DFT results

Q: What does SevenNet-0 (machine-learned potential) give for Bi4PO4I (C2/m)?
A: The G$_{VRH}$ is 28.83 GPa and the VRH Young's modulus is 72.88 GPa.

Task: estimate the PET-OMat-S (machine-learned potential) result for Ni$_{3}$SeO$_{6}$ (R3).
Answer: G$_{VRH}$ 81.84 GPa, VRH Young's modulus 209.8 GPa, elastic stiffness constant C$_{11}$ 293.8 GPa, elastic stiffness constant C$_{12}$ 120.2 GPa, elastic stiffness constant C$_{13}$ 91.88 GPa and elastic stiffness constant C$_{33}$ 253.4 GPa

Task: estimate the PET-OMat-S (machine-learned potential) result for Pd$_{2}$GeSi (Pmc2$_{1}$).
Answer: G$_{VRH}$ 45.15 GPa and VRH Young's modulus 121.7 GPa

Q: What does GGA-PBE give for potassium hexabromorhenate(IV) (K$_{2}$ReBr$_{6}$) (Fm-3m) (in the K$_{2}$ReCl$_{6}$ lattice)?
A: The G$_{VRH}$ is 11.77 GPa, the VRH Young's modulus is 31.37 GPa, the elastic stiffness constant C$_{11}$ is 41.52 GPa, the elastic stiffness constant C$_{12}$ is 26.22 GPa, the elastic stiffness constant C$_{44}$ is 15.70 GPa and the maximum local spin moment is 2.308 Bohr magnetons.

Q: What does PET-OMAD-S (machine-learned potential) give for In$_{3}$GaTe$_{3}$Se (Immm)?
A: The G$_{VRH}$ is 19.15 GPa, the VRH Young's modulus is 50.80 GPa, the ν$_{H}$ is 0.326, the aggregate compressional wave velocity V$_{P}$ is 3.314 km s⁻¹, the aggregate shear-wave velocity V$_{S}$ is 1.684 km s⁻¹ and the Θ$_{D}$ (elastic) is 187.5 K.

Q: What does GGA-PBE give for rubidium iodide (RbI) (Pm-3m) (in the CsI lattice)?
A: The G$_{VRH}$ is 2.38 GPa, the VRH Young's modulus is 6.30 GPa, the elastic stiffness constant C$_{11}$ is 18.61 GPa, the elastic stiffness constant C$_{12}$ is -0.46 GPa and the elastic stiffness constant C$_{44}$ is 0.43 GPa.
Measurements on unstrained RbI (Fm-3m) find a shear modulus of 4.9 GPa (polycrystal, 298 K) and a Young's modulus of 13 GPa (polycrystal, 298 K).

Task: estimate the GGA-PBE result for LiZnN (F-43m).
Answer: G$_{VRH}$ 83.89 GPa, VRH Young's modulus 202.2 GPa, elastic stiffness constant C$_{11}$ 268.8 GPa, elastic stiffness constant C$_{12}$ 37.19 GPa and elastic stiffness constant C$_{44}$ 67.45 GPa

Q: What does MACE-MPA-0 (machine-learned potential) give for Ca4SbBiO (I4mm)?
A: The G$_{VRH}$ is 31.16 GPa, the VRH Young's modulus is 75.52 GPa, the elastic stiffness constant C$_{11}$ is 89.80 GPa, the elastic stiffness constant C$_{12}$ is 25.98 GPa, the elastic stiffness constant C$_{13}$ is 23.56 GPa and the elastic stiffness constant C$_{33}$ is 70.10 GPa.

Q: What does MACE-MPA-0 (machine-learned potential) give for Hg$_{2}$CdTe$_{3}$ (P3m1)?
A: The G$_{VRH}$ is 13.53 GPa, the VRH Young's modulus is 36.04 GPa, the elastic stiffness constant C$_{11}$ is 58.98 GPa, the elastic stiffness constant C$_{12}$ is 27.18 GPa, the elastic stiffness constant C$_{13}$ is 22.26 GPa and the elastic stiffness constant C$_{33}$ is 61.33 GPa.

Q: What does PET-MAD-S 1.6 (machine-learned potential) give for ZrTi$_{3}$Si$_{4}$ (Cc)?
A: The G$_{VRH}$ is 92.34 GPa, the VRH Young's modulus is 225.8 GPa, the ν$_{H}$ is 0.223, the aggregate compressional wave velocity V$_{P}$ is 7.481 km s⁻¹, the aggregate shear-wave velocity V$_{S}$ is 4.469 km s⁻¹ and the Θ$_{D}$ (elastic) is 589.5 K.

Q: What does MACE-MPA-0 (machine-learned potential) give for PtMn$_{3}$ (Pm-3m) (remark: not the ground state)?
A: The G$_{VRH}$ is 80.00 GPa, the VRH Young's modulus is 199.8 GPa, the elastic stiffness constant C$_{11}$ is 191.5 GPa, the elastic stiffness constant C$_{12}$ is 103.3 GPa, the elastic stiffness constant C$_{44}$ is 119.1 GPa and the ν$_{H}$ is 0.249.

Task: estimate the SevenNet-0 (machine-learned potential) result for Ba$_{2}$ZrTaO$_{6}$ (P4/mmm).
Answer: G$_{VRH}$ 76.02 GPa, VRH Young's modulus 196.1 GPa, elastic stiffness constant C$_{11}$ 288.8 GPa, elastic stiffness constant C$_{12}$ 89.44 GPa, elastic stiffness constant C$_{13}$ 89.28 GPa and elastic stiffness constant C$_{33}$ 283.5 GPa